Simulation summary

When Al self-diffusion along the Σ19 (331)[1-10] symmetric tilt grain boundary in fcc Al is calculated with RPBE (remark: the same calculation in r2SCAN missed its lab check; may depend on the cell's width), the migration barrier of the Al self-interstitial (along [11-6]) is 0.50 eV.